Formula & Symmetry & Case & Method & Result \\
\hline
Na2ZrSeO6 & R-3, rhombohedral & (0001) in-plane biaxial strain of -2% & HSE06 & calculated direct gap E_g,dir 4.053 eV; E_strain 9.404 meV/atom; avg. in-plane stress (+ = tension) -6.690 GPa \\
ScPb2TaO6 & P21/c, monoclinic & - & mTASK & calculated direct gap E_g,dir 4.093 eV \\
Ba5Bi2OSe & P4/mmm & - & LDA & calculated direct gap E_g,dir 0.401 eV \\
Sr3Mg2Ag2As4 & P-3m1, trigonal & - & TPSSh & calculated direct gap E_g,dir 0.666 eV \\
ordered Sn2.5Si0.5N4 & R-3m, rhombohedral & - & AK13 & calculated direct gap E_g,dir 0.962 eV \\
C4H9PO4S & Pc, monoclinic & uniaxial strain ∥ [001]: +3% & HSE06+D3(BJ) & calculated direct gap E_g,dir 5.443 eV; m_h* (harmonic average over directions) 1.825 m0 \\
TeBr & C2/m & +2.25% shear strain between [010] and [100] & LDA & calculated direct gap E_g,dir 0.699 eV \\
NaSrLaBr6 & P3, trigonal & - & evGW0@r²SCAN & calculated direct gap E_g,dir 6.723 eV \\